surface reaction CH2CN(ads) + O(ads) → CHCN(ads) + OH(ads) on Mo(110) by harmonic transition-state theory on rev-vdW-DF2 (remark: this method missed its lab check on barriers) => log10 of the forward rate constant in s⁻¹ (200 °C, per site at unit coverages) -3.4, log10 of the forward rate constant in s⁻¹ (300 °C, per site at unit coverages) -0.6, log10 of the forward rate constant in s⁻¹ (400 °C, per site at unit coverages) 1.4, log10 of the backward rate constant in s⁻¹ (300 °C, per site at unit coverages) 6.4
3C-SiC in F-43m, Cd substituting for C, charge +1, 3 unpaired electrons, no free-carrier scattering, 1e20 defects/cm³ by r2SCAN + T-matrix and Boltzmann transport (remark: this method missed its lab check on dopants that give free carriers; leaves out scattering by the defect's spin or reorientation; may not be converged in the phonon mesh) => lattice thermal conductivity at 300 K (with only the defect's mass change) 199 W/(m K)
W(110), with half a layer of O in threefold hollows (2×1), band of the antisymmetric W-O stretch of O bonded to three W (the higher in wavenumber of 2 such; 8 modes per cell), 1.1 nm² cell by PBEsol => mean length of the stretching bonds 2.054 Å
gas-phase dissociative electron attachment e⁻ + RuCpMe(CO)2 → RuCp(CO)2 + CH3⁻ by ωB97M-V//ωB97X-D3(BJ) (remark: not checked against measurements) => thermochemical threshold energy at 0 K 2.28 eV
gaseous AlCl(OiPr), name: chloro(isopropoxo)aluminium by ωB97M-V//ωB97X-D3(BJ) => Al 3s share of the extra electron's orbital in the relaxed anion 54 %, Al 3p share of the extra electron's orbital in the relaxed anion 23 %, Cl 3p share of the extra electron's orbital in the relaxed anion 12 %, share of the extra electron's orbital in the relaxed anion that lies outside the free atoms' occupied shells 4 %, root-mean-square radius of the extra electron's orbital in the relaxed anion 2.0 Å
InP in F-43m, extrinsic-type stacking fault on the (111) plane by PBEsol on r2SCAN geometries => step in an electron's potential energy across the fault (going towards the cation face) 0.024 eV
methylated silica glass (SiCOH) with equal numbers of methyl groups and Si atoms (simulation cell Si22C22O33H66), reaction Si-O + HF → Si-F + H-O of one molecule with one Si-O bond, at one 1.63 Å bond picked as typical, with the attacked Si bonded to 3 O and 1 C, and the leaving O to 2 Si at an angle of 133° to the bond by PBE0-D3(BJ) on r2SCAN+rVV10 geometries (remark: not checked against measurements; the glass is a bond-switching model) => energy of the molecule beside the bond before it reacts (relative to the free gas and the empty glass) -0.17 eV
wurtzite Ga0.75Sc0.25N with Al on 25% of the cation sites, stress-free, one quasi-random Ga24Sc12Al12N48 cell, uniform polarization reversal through the layered hexagonal structure by PBEsol => spontaneous polarization (half the charge switched along c) 120.2 μC/cm²
the gas-phase reaction Sn(NHtBu)4 → Sn(NH2)(NHtBu)3 + Me2C=CH2 by transition-state theory on PBE0-D3(BJ) (remark: not checked against measurements) => log10 of the high-pressure rate constant in s⁻¹ (200 °C) -15.7, log10 of the high-pressure rate constant in s⁻¹ (300 °C) -10.7, log10 of the high-pressure rate constant in s⁻¹ (400 °C) -7.2
low-density amorphous InGaZnO4 (4.75 g/cm³), O atom (bonded to 3 In and 1 Zn; to 2 In and 1 Zn without the defect; 3.22 Å from the defect) at interstitial H (charge -1; as H on metal; nearest metals Zn at 1.7 Å, In at 1.8 Å, Zn at 2.9 Å, In at 3.2 Å and Ga at 3.3 Å) by r2SCAN (remark: such values missed their lab check; a learned potential made the glass; usually not the lowest form at this charge; the sign means little, as η is near 1) => quadrupole coupling C_Q of ¹⁷O 1.52 MHz, field-gradient asymmetry η 0.94
hydrogenated amorphous silicon carbonitride (SiCN:H) with 39% H (modelled as Si36N22C28H54), reaction Si-CH3 + HBr → Si-Br + CH4 of one molecule with one Si-CH3 bond, at one 1.86 Å bond picked as typical, with the attacked Si bonded to 2 N and 2 C, and the leaving C to 3 H and 1 Si at angles of 110°, 111° and 112° to the bond by r2SCAN on r2SCAN+rVV10 geometries (remark: barely checked against measurements; the glass is a bond-switching model; probably about 0.2 eV too low, to judge by coupled cluster on molecules) => transition-state energy (relative to the free gas and the empty glass) 1.36 eV, activation barrier (from the molecule's lowest state beside the bond) 1.33 eV
gas-phase reaction InEt → InH + C2H4 by transition-state theory on r2SCAN-D4//PBE0-D3(BJ) (remark: not checked against measurements; the saddle lies below the separated products) => log10 of the high-pressure rate constant in s⁻¹ (200 °C) 3.1, log10 of the high-pressure rate constant in s⁻¹ (300 °C) 4.9, log10 of the high-pressure rate constant in s⁻¹ (400 °C) 6.1
rearranged form of bare monoclinic HfO2(001), after adsorbing 0.9 HBr per nm², reaction HBr(g) → HBr(surface, split or whole), 1.05 nm² cell by HSE06//r2SCAN+rVV10 (remark: not checked against measurements) => mean reaction energy (from zero up to this coverage) -2.51 eV
isolated neutral Y–Ba atom pair, lowest electronic state found, relative to the separate atoms by scalar-relativistic ωB97M-V (remark: not checked against measurements) => interaction energy (0.35 Å apart) 8367.3 eV, interaction energy (0.4 Å apart) 5737.8 eV, interaction energy (0.45 Å apart) 4116.6 eV, interaction energy (0.5 Å apart) 3059.8 eV, interaction energy (0.6 Å apart) 1766.1 eV, interaction energy (0.7 Å apart) 1035.9 eV
gas-phase dissociative ionization e⁻ + GaH2(SMe) → GaH(SMe)⁺ + H + 2 e⁻ by PBE0-D3(BJ)//ωB97X-D3(BJ) (remark: not checked against measurements) => thermochemical threshold energy at 0 K 10.10 eV
Ca+Ti co-substituted rocksalt AlN (cation-site fractions: 25% Ca, 25% Ti), stress-free, one quasi-random Al24Ca12Ti12N48 cell by r2SCAN+rVV10 (remark: this method missed its lab check) => energy relative to the wurtzite phase 157.3 meV per formula unit
hydroxylated α-Al2O3(0001), with 15.3 bridging OH per nm², reaction (O)2AlCl* + H2O → (O)2Al(OH)* + HCl (co-reactant's ligand exchange; following O-H* + AlCl3 → O-AlCl2* + HCl and then O-H* + O-AlCl2* → (O)2AlCl* + HCl; the grafted Al is bonded to two O and one OH of the surface), 1.37 nm² cell by r2SCAN+rVV10 => length of the new Al-O bond in the product 1.72 Å
gas-phase electron-impact dissociative ionization e + HN3 → N2H⁺ + N + 2e, parent molecule: hydrazoic acid by B2GP-PLYP-D3(BJ)//ωB97X-D3(BJ) (remark: this method's mean absolute error is over its lab check's limit) => thermochemical threshold energy at 0 K 12.66 eV
α-cristobalite SiO2(101) slab with single (Q3) silanols at a coverage of 4.9 nm⁻², Zr atom (in C4H13N2Zr; bonded to H and 2 N, and to 2 O of the surface) of the adsorbed product of the step O-Zr(NMe2)3* → O-ZrH(NMe2)2* + MeN=CH2 (earlier: Zr(NMe2)4 binds at O-H and loses NMe2 as HNMe2), coverage 0.61 per nm² by HSE06 ΔSCF on r2SCAN+rVV10 geometries (remark: not checked against measurements; the product may have lower forms; less sure for a transition metal in a compound) => core-level Zr 3d5/2 binding-energy shift (relative to Zr bonded to 4 N in gaseous Zr(NMe2)4) 0.89 eV
GB diffusion of Se in fcc Ag, Σ9 (221)[1-10] symmetric tilt boundary by r2SCAN (remark: this method missed its lab check) => migration barrier of the pair of substitutional Se and a vacancy on Ag sites (along [1-10]) 0.23 eV, migration barrier of the pair of substitutional Se and a vacancy on Ag sites (along [11-4]) 0.55 eV, migration barrier of the Se interstitial or interstitialcy (along [1-10]) 0.42 eV, migration barrier of the Se interstitial or interstitialcy (along [11-4]) 0.66 eV
the gas-phase abstraction SiHCl3 + SiH3 → SiHCl2 + SiH3Cl by PW6B95-D3(BJ)//ωB97X-D3(BJ) (remark: the same calculation in ωB97M-V missed its lab check on activation energies) => activation enthalpy at 298 K (from separated reactants, doublet path) 60.7 kJ/mol
Si, Au–In complex (Au_{Si}–In_{Si}), net spin 2 μB at charge 0 and 1 μB at charge -1 by DD-r2SCAN (remark: the spin is unsure; such values missed their lab check) => emission width at 0 K (electron capture at charge 0) 0.10 eV, emission width at 0 K (hole capture at charge -1) 0.10 eV
BaCd in Pm-3m, r2SCAN structure by LAK => mean Fermi velocity 6.76 ×10⁵ m/s
aqueous-phase scission of the germanium–oxygen bond in Ge(OH)2F-OGe(OH)3 (a molecular model for GeO2) by the F⁻ ion, 3 further explicit waters, etchant at 1 mol/L, associative path by r2SCAN-D4/SMD//B3LYP-D4 (remark: this method missed its lab check) => Gibbs energy barrier at 25 °C (largest rise from the reactants or any minimum reached first) 40.5 kJ/mol, log10 of the Eyring rate per bond in s⁻¹ (25 °C, 1 mol/L of etchant) 5.7